First-principles data

Task: estimate the SevenNet-0 (machine-learned potential) result for TiW2RuN4 in P-3m1, No. 164.
Answer: lowest ω_opt(Γ) (< 0 if imaginary) -91.08 cm^-1